crystal  system  functional  remark  ⁷¹Ga quadrupole coupling constant (C_Q) [MHz]  EFG asymmetry parameter η
amorphous InGaZnO4  Ga atom (bonded to 5 O; 3.39 Å from the defect) at an O vacancy holding two H (charge 0; as two H on metals; the missing O was bonded to 1 In, 1 Ga and 1 Zn; nearest metals Ga at 1.9 Å, Zn at 2.3 Å, In at 2.5 Å, Ga at 2.8 Å and Ga at 3.1 Å)  r2SCAN  such values missed their lab check; a learned potential made the glass; includes a lasting rearrangement of the glass  -17.9  0.14